r2SCAN+SOC gives an isolated sheet of Zr2TaS6 a workfunction of 5.3 eV.